Calculated properties

Q: What does r2SCAN give for CsSbF6 [R-3]?
A: The ε_elec from r2SCAN is 2.10.

Q: What does r2SCAN give for TiGeO4 [P-421m]?
A: The ε_elec from r2SCAN is 5.54.

Task: estimate the r2SCAN result for Ga2Te3 [Cc].
Answer: ε_elec from r2SCAN 9.57

Task: estimate the r2SCAN result for AlLiNa2P2 [Ibam, no. 72].
Answer: ε_elec from r2SCAN 5.96

Task: estimate the r2SCAN result for In2MgS2Se2 [R-3m, no. 166].
Answer: ε_elec from r2SCAN 5.78

Task: estimate the r2SCAN result for As2Ca2Cd [Cmc21, no. 36].
Answer: ε_elec from r2SCAN 9.18

Q: What does r2SCAN give for InGaAl2O6 [Pna21]?
A: The ε_elec from r2SCAN is 3.53.

Q: What does r2SCAN give for Au2HgS3SiTe [Cm, no. 8]?
A: The ε_elec from r2SCAN is 9.44.